Calculated properties

When RaCeMn2O5 in P4/mmm is calculated with r²SCAN+U, the ħω_p (intraband, unscreened) is 2.12 eV, the ħω of the lowest plasmon is 1.30 eV, the transparency bandwidth above the plasmon resonance is 1.46 eV, the solar absorptivity of the opaque material is 76 %, the fraction of daylight transmitted by a 10-nm-thick film is 91 % and the average interband dielectric loss factor ε″ over the 800–2500 nm band is 0.55.

When Fe2AuAl in P4mm is calculated with r²SCAN, the ħω_p (intraband, unscreened) is 5.91 eV, the lowest bare plasma energy over all polarisations is 5.55 eV, the ħω of the lowest plasmon is 16.13 eV, the localized surface plasmon resonance quality factor −ε_1/ε_2 at 633 nm is 0.14, the solar absorptivity of the opaque material is 35 % and the fraction of daylight transmitted by a 10-nm-thick film is 27 %.

We ran r²SCAN on Hf2Rh3Zn2 in C2/m and found that its ħω_p (intraband, unscreened) is 4.00 eV, its lowest bare plasma energy over all polarisations is 3.88 eV, its ħω of the lowest plasmon is 13.20 eV, its solar absorptivity of the opaque material is 48 %, its fraction of daylight transmitted by a 10-nm-thick film is 26 % and its width of the hyperbolic frequency range is 0.00 eV.

We ran r²SCAN on Ti4C3P in P63/mmc and found that its ħω_p (intraband, unscreened) is 3.70 eV, its lowest bare plasma energy over all polarisations is 2.93 eV, its ħω of the lowest plasmon is 12.53 eV, its solar absorptivity of the opaque material is 47 %, its fraction of daylight transmitted by a 10-nm-thick film is 25 % and its width of the hyperbolic frequency range is 0.00 eV.

We ran r²SCAN on NbPdAu in I4mm and found that its ħω_p (intraband, unscreened) is 6.00 eV, its lowest bare plasma energy over all polarisations is 5.24 eV, its ħω of the lowest plasmon is 11.34 eV, its localized surface plasmon resonance quality factor −ε_1/ε_2 at 633 nm is 0.62, its solar absorptivity of the opaque material is 32 % and its fraction of daylight transmitted by a 10-nm-thick film is 27 %.

We ran r²SCAN on YHf2Rh2 in I4/mmm and found that its ħω_p (intraband, unscreened) is 3.26 eV, its lowest bare plasma energy over all polarisations is 3.18 eV, its ħω of the lowest plasmon is 12.95 eV, its solar absorptivity of the opaque material is 47 %, its fraction of daylight transmitted by a 10-nm-thick film is 29 % and its width of the hyperbolic frequency range is 0.00 eV.

When Zn₅Pd₂Rh in I4/mmm is calculated with r²SCAN, the ħω_p (intraband, unscreened) is 5.56 eV, the ħω of the lowest plasmon is 13.69 eV, the localized surface plasmon resonance quality factor −ε_1/ε_2 at 633 nm is 0.64, the solar absorptivity of the opaque material is 36 %, the fraction of daylight transmitted by a 10-nm-thick film is 35 % and the width of the hyperbolic frequency range is 0.00 eV.

We ran r²SCAN on ZnPt₄Sr₂Ge₃ in P-4m2 and found that its ħω_p (intraband, unscreened) is 4.53 eV, its lowest bare plasma energy over all polarisations is 3.68 eV, its ħω of the lowest plasmon is 13.89 eV, its localized surface plasmon resonance quality factor −ε_1/ε_2 at 633 nm is 0.58, its solar absorptivity of the opaque material is 38 % and its fraction of daylight transmitted by a 10-nm-thick film is 37 %.

When AlPd₅Y in P4/mmm is calculated with r²SCAN, the ħω_p (intraband, unscreened) is 4.22 eV, the lowest bare plasma energy over all polarisations is 4.09 eV, the ħω of the lowest plasmon is 8.89 eV, the threshold photon energy ħω_ib for interband absorption is 0.32 eV, the solar absorptivity of the opaque material is 48 % and the fraction of daylight transmitted by a 10-nm-thick film is 19 %.

When CuPd₂Sc₃ in P-3m1 is calculated with r²SCAN, the ħω_p (intraband, unscreened) is 5.31 eV, the lowest bare plasma energy over all polarisations is 5.24 eV, the ħω of the lowest plasmon is 11.64 eV, the localized surface plasmon resonance quality factor −ε_1/ε_2 at 633 nm is 0.84, the solar absorptivity of the opaque material is 38 % and the fraction of daylight transmitted by a 10-nm-thick film is 61 %.

When InPt₇P₂ in I4/mmm is calculated with r²SCAN, the ħω_p (intraband, unscreened) is 4.22 eV, the lowest bare plasma energy over all polarisations is 4.12 eV, the ħω of the lowest plasmon is 19.86 eV, the localized surface plasmon resonance quality factor −ε_1/ε_2 at 633 nm is 0.04, the solar absorptivity of the opaque material is 41 % and the fraction of daylight transmitted by a 10-nm-thick film is 21 %.

When AlRuSc₂ in Fm-3m is calculated with r²SCAN, the ħω_p (intraband, unscreened) is 4.35 eV, the ħω of the lowest plasmon is 14.24 eV, the solar absorptivity of the opaque material is 49 %, the fraction of daylight transmitted by a 10-nm-thick film is 25 % and the average interband dielectric loss factor ε″ over the 800–2500 nm band is 23.

When In₂ScCa in P4/mmm is calculated with r²SCAN, the ħω_p (intraband, unscreened) is 4.25 eV, the lowest bare plasma energy over all polarisations is 3.07 eV, the ħω of the lowest plasmon is 11.98 eV, the solar absorptivity of the opaque material is 43 %, the fraction of daylight transmitted by a 10-nm-thick film is 22 % and the width of the hyperbolic frequency range is 0.00 eV.

When NbTiGeC in P-6m2 is calculated with r²SCAN, the ħω_p (intraband, unscreened) is 4.82 eV, the lowest bare plasma energy over all polarisations is 3.69 eV, the ħω of the lowest plasmon is 20.81 eV, the solar absorptivity of the opaque material is 44 %, the fraction of daylight transmitted by a 10-nm-thick film is 29 % and the width of the hyperbolic frequency range is 0.00 eV.

When Ga₂Ru₂YLa in P-3m1 is calculated with r²SCAN, the ħω_p (intraband, unscreened) is 4.25 eV, the lowest bare plasma energy over all polarisations is 3.40 eV, the ħω of the lowest plasmon is 14.02 eV, the localized surface plasmon resonance quality factor −ε_1/ε_2 at 633 nm is 0.34, the solar absorptivity of the opaque material is 37 % and the fraction of daylight transmitted by a 10-nm-thick film is 20 %.

We ran r²SCAN on AlZnB in P3m1 and found that its ħω_p (intraband, unscreened) is 6.70 eV, its lowest bare plasma energy over all polarisations is 5.08 eV, its ħω of the lowest plasmon is 5.71 eV, its localized surface plasmon resonance quality factor −ε_1/ε_2 at 633 nm is 0.57, its solar absorptivity of the opaque material is 25 % and its fraction of daylight transmitted by a 10-nm-thick film is 13 %.